LaPdAgGa2 (space group I-4m2) | SevenNet-l3i5 (machine-learned potential) | energy of formation: -0.6 eV per atom
TiWSi2C4 (space group P3m1) | SG4 | energy of formation: 0.1 eV per atom